First-principles data

PBEsol gives HoAu2 [I4/mmm] (remark: doubtful) a formation energy of -0.8 eV per atom.
TM gives ZrAgZn2 [Fm-3m] (remark: doubtful: it includes the strain energy of another functional's geometry) a formation energy of -0.2 eV per atom.
HISS predicts that the (001) surface of Ca4IrCu [C2/c] (10.6 Å film) (remark: doubtful: it includes the strain energy of another functional's geometry) has a surface energy of 0.7 J/m².
r2SCAN predicts that the (101) face of Hf5VRu4 [P4/mmm] (12.6-Å-thick slab) (remark: not the ground state; doubtful) has a work function of 3.8 eV.
HSE06 predicts that As substituting for Si (site 2 of 2) in Ti5Si4 [P41212] (1 in 16) has a density of states within about 0.4 eV of the Fermi level of 0.423 states/eV per atom.
PBEsol predicts that Co substituting for Au in TiAu4 [C2/m] (1 in 24) has a density of states within about 0.4 eV of the Fermi level of 0.431 states/eV per atom.
r2SCAN predicts that the (100) face of Ti6CoCu [I4/mmm] (8.4-Å-thick slab) has a mean distance to the nearest neighbour of 2.541 Å, a distance between the film's outermost nuclei of 6.290 Å and a shortest distance between two atoms of 2.357 Å.
EAM (force field) gives the (100) face of TaPd [P4/nmm] (8.2-Å-thick slab) a surface energy of 2.0 J/m².
PBEsol predicts that the (100) face of SrScSn [P4/nmm] (7.2-Å-thick slab) has a surface energy of 0.9 J/m².
PBEsol gives a neutral vanadium vacancy defect in V2Ir3Zn [P4/mmm] (supercell size: 24 atoms, reference: pure elements) a formation energy of 2.8 eV.
PBEsol+SOC predicts that ZrFe2OsB2 [Cmmm] has a density of states within about 0.4 eV of the Fermi level of 0.754 states/eV per atom, a largest spin moment on one atom of 1.115 μB and a largest orbital moment on one atom, in size of 0.071 μB.
TM gives Pb substituting for Sc in Sc3GaO6 [R-3] (1 in 12) a net spin moment of the cell of 1 μB and a largest spin moment on one atom of 0.279 μB.
HISS predicts that Ti3Se5 [P-1] has a density of states within about 0.4 eV of the Fermi level of 0.380 states/eV per atom.
HSE06+D3 predicts that substitutional vanadium on the Si site in orthorhombic silicon(IV) selenide (1 out of 12) has a calculated widest gap near the Fermi level of 1.958 eV, a calculated gap between filled and empty levels of 1.958 eV, a net spin moment of the cell of 1 μB and a largest spin moment on one atom of 1.200 μB. In the lab, undoped SiSe2 (phase not stated) shows a band gap of 2.4 eV.
r2SCAN+rVV10 gives a neutral Mn-on-vanadium antisite in Ti3VMn4 [P4/mmm] (supercell size: 32 atoms, reference: pure elements) a formation energy of 1.0 eV.
PBEsol gives Mn2NiAl3 [P4/mmm] a formation energy of -0.4 eV per atom.